First-principles data

We ran PBE on KYS2 (space group R-3m) and found that its G_Hill is 27.85 GPa, its E_VRH is 68.82 GPa, its elastic tensor component C11 is 90.67 GPa, its elastic tensor component C12 is 24.34 GPa and its elastic tensor component C13 is 22.50 GPa.
We ran PET-MAD-S 1.6 (machine-learned potential) on orthorhombic Be4HgSSe4 (space group Imm2, orthorhombic) and found that its G_Hill is 42.34 GPa, its E_VRH is 106.5 GPa, its isotropic Poisson ratio (VRH) is 0.257, its polycrystalline longitudinal elastic wave velocity vl is 5.000 km s⁻¹, its shear sound speed (polycrystalline) is 2.858 km s⁻¹ and its Debye temperature from elastic constants is 356.0 K.
We ran MACE-MPA-0 (machine-learned potential) on orthorhombic Pt2GeSi (space group Pmc2_1, orthorhombic) and found that its G_Hill is 52.47 GPa and its E_VRH is 142.4 GPa.
When trigonal Ga3SbAs2 (space group P3m1, trigonal) is calculated with MACE-MPA-0 (machine-learned potential), the G_Hill is 26.39 GPa, the E_VRH is 67.65 GPa, the elastic tensor component C11 is 92.80 GPa, the elastic tensor component C12 is 32.83 GPa, the elastic tensor component C13 is 26.82 GPa and the elastic tensor component C33 is 106.9 GPa.